First-principles data

Q: What does HSE06 on r2SCAN geometries give for an O atom (bonded to 2 Ga and 1 Zn at 1.81 to 1.91 Å) in amorphous InGaZnO4 cooled from the melt at 270 K/ps (defect-free, melt-quenched sample 3) (remark: such values missed their lab check; a learned potential made the glass)?
A: The ¹⁷O C_Q is 4.97 MHz.